compound, case, functional, result
CH3N(CH3)CH2C(CH3)O on the (001) face of Al/Cu-terminated η2-CuAl in the b < c < a setting, -, rev-vdW-DF2, shortest bond from adsorbate C to surface Al 2.08 Å; shortest bond from adsorbate O to surface Al 1.77 Å; shortest bond from adsorbate N to surface Al 2.12 Å; longest C-C bond length within the adsorbate 1.54 Å; C-O bond length within the adsorbate 1.43 Å; longest C-N bond length within the adsorbate 1.51 Å
CH3 adsorption on Al-terminated θ-phase CuAl2(001) bearing 3.3 preadsorbed 1-dimethylamino-2-propoxide ligands per nm², "1.83 nm² cell, dmap: 1-dimethylamino-2-propoxide", rev-vdW-DF2, shortest bond from adsorbate C to surface Al 2.01 Å; C-H bond length within the adsorbate 1.10 Å
CH2CH(CH2)N adsorbed on Al-terminated NiAl(100), -, rev-vdW-DF2, shortest bond from adsorbate C to surface Al 2.01 Å; shortest bond from adsorbate N to surface Al 1.86 Å; longest C-H bond length within the adsorbate 1.11 Å; C-C bond length within the adsorbate 1.53 Å; C-N bond length within the adsorbate 1.48 Å